Calculated properties

BEEF-vdW gives the Co2 Ga5 La1(010) surface (No. 71) (17.1 Å film) (remark: doubtful: it includes the strain energy of another functional's geometry) a surface energy σ of 1.20 J/m^2. PBEsol+SOC predicts that a (0001) film of Co3 Fe2 (about 10 Å thick ({111} on the underlying cubic axes), with Ni for the outermost Fe) has a work function Φ of 5.07 eV. GGA-PBEsol gives Cl6 Mo1 Na2 (No. 162) a density of states N(E) averaged over approximately EF ± 0.4 eV of 0.407 states/eV per atom, a degree of spin polarisation around EF of 99.57 % and a maximum site-projected spin moment of 1.577 μB. optPBE-vdW predicts that the Al1 Pt1 Sc1(001) surface (No. 62) (3.8 Å film) has a density of states N(E) averaged over approximately EF ± 0.2 eV of 0.793 states/eV per atom. GGA-PBEsol gives a neutral nickel-site vacancy (5-fold site) in Ni5 Si3 (No. 193) (32-atom cell, Ni-rich) a formation enthalpy of 1.18 eV. rVV10 gives a sheet of At2 F1 La1 (No. 160) (1 layer) an energy of cleavage of 0.31 J/m^2. GGA-PBEsol gives Mo10 Nb3 Ta2 Ti1 (No. 38) an average volume per atom of 15.9 A^3/atom. LDA (VWN) gives the Ge1 Ni1 V1(001) surface (No. 62) (7.0 Å film) a density of states N(E) averaged over approximately EF ± 0.2 eV of 1.020 states/eV per atom.